Computed values

We ran DFT (r2SCAN) on a Zn atom (bonded to 4 O; 2.62 Å from the defect) at an O vacancy holding one H (charge -1; as H on metal; the missing O was bonded to 1 Ga and 3 Zn; nearest metals Zn at 1.5 Å, Ga at 1.7 Å, Zn at 2.0 Å, Zn at 2.3 Å and Ga at 3.5 Å) in amorphous In-Ga-Zn-O (In:Ga:Zn = 1:3:6) (remark: not checked against measurements; a learned potential made the glass; metals trap two of the electrons, and in HSE06 such forms are almost never as stable as charge +1; without the cell's charged background, about 0.2 eV higher per unit of positive charge; with the core hole its sign may differ) and found that its initial-state Zn 1s binding-energy shift (relative to its element's mean in the defect-free film) is 0.35 eV and its initial-state Zn 1s binding-energy shift (relative to the same atom without the defect) is -0.02 eV.
We ran DFT (r2SCAN) on a Zn atom (bonded to 3 O; to 4 O without the defect; 2.56 Å from the defect) at an O vacancy holding one H (charge -1; as H on metal; the missing O was bonded to 1 Ga and 3 Zn; nearest metals Ga at 1.8 Å, Zn at 2.6 Å, Zn at 2.6 Å, Zn at 2.7 Å and Ga at 2.8 Å) in a-Ga-Zn-O (cation ratio Ga:Zn = 1:1) (remark: not checked against measurements; a learned potential made the glass; metals trap two of the electrons; includes a lasting rearrangement of the glass; without the cell's charged background, about 0.2 eV higher per unit of positive charge; with the core hole its sign may differ) and found that its initial-state Zn 1s binding-energy shift (relative to its element's mean in the defect-free film) is 0.92 eV and its initial-state Zn 1s binding-energy shift (relative to the same atom without the defect) is 0.90 eV.
We ran DFT (r2SCAN) on a Zn atom (bonded to 4 O; 2.88 Å from the defect) at interstitial H (charge +1; as a hydroxyl; nearest metals Zn at 2.4 Å, Zn at 2.5 Å, Zn at 2.5 Å, Zn at 2.6 Å and Zn at 2.6 Å) in amorphous Ga-Zn oxide (Ga:Zn = 1:5) (remark: not checked against measurements; a learned potential made the glass; without the cell's charged background, about 0.2 eV higher per unit of positive charge; with the core hole its sign may differ) and found that its initial-state Zn 1s binding-energy shift (relative to its element's mean in the defect-free film) is -0.24 eV and its initial-state Zn 1s binding-energy shift (relative to the same atom without the defect) is -0.07 eV.
When a Zn atom (bonded to 4 O; 3.82 Å from the defect) at an O vacancy (charge 0; the missing O was bonded to 2 In and 2 Zn; nearest metals In at 1.5 Å, In at 2.0 Å, Zn at 2.5 Å, Zn at 2.9 Å and Zn at 3.0 Å) in a-In-Zn-O (cation ratio In:Zn = 1:3) is calculated with DFT (r2SCAN) (remark: not checked against measurements; a learned potential made the glass; includes a lasting rearrangement of the glass; with the core hole its sign may differ), the initial-state Zn 1s binding-energy shift (relative to its element's mean in the defect-free film) is -0.05 eV and the initial-state Zn 1s binding-energy shift (relative to the same atom without the defect) is 0.12 eV.
We ran DFT (r2SCAN) on a Zn atom (bonded to 4 O; 2.44 Å from the defect) at interstitial H (charge +1; as a hydroxyl; nearest metals Zn at 2.4 Å, Zn at 2.5 Å, Ga at 2.6 Å, Zn at 2.7 Å and Ga at 3.4 Å) in a-Ga-Zn-O (cation ratio Ga:Zn = 1:2) (remark: not checked against measurements; a learned potential made the glass; includes a lasting rearrangement of the glass; without the cell's charged background, about 0.2 eV higher per unit of positive charge; with the core hole its sign may differ) and found that its initial-state Zn 1s binding-energy shift (relative to its element's mean in the defect-free film) is 0.03 eV and its initial-state Zn 1s binding-energy shift (relative to the same atom without the defect) is 0.25 eV.
When a Zn atom (bonded to 4 O; 3.78 Å from the defect) at an O vacancy with one H 2.6 Å away (charge +1; as H on metal; the missing O was bonded to 1 In and 3 Zn; the metals nearest to the vacant site are Zn at 2.4 Å, Zn at 2.6 Å, Zn at 2.7 Å, In at 2.9 Å and Zn at 3.1 Å) in a-In-Zn-O (cation ratio In:Zn = 1:5) is calculated with DFT (r2SCAN) (remark: not checked against measurements; a learned potential made the glass; includes a lasting rearrangement of the glass; without the cell's charged background, about 0.2 eV higher per unit of positive charge; with the core hole its sign may differ), the initial-state Zn 1s binding-energy shift (relative to its element's mean in the defect-free film) is -0.05 eV and the initial-state Zn 1s binding-energy shift (relative to the same atom without the defect) is -0.03 eV.
We ran DFT (r2SCAN) on a Zn atom (neighbours O at 2.01, 2.03, 2.06, 2.15 and 2.38 Å; nearest metal Zn at 2.98 Å) in a-Ga-Zn-O (cation ratio Ga:Zn = 5:1) (defect-free, melt-quenched sample 6) (remark: not checked against measurements; a learned potential made the glass) and found that its initial-state Zn 1s binding-energy shift (relative to its element's mean in the defect-free film) is -0.01 eV.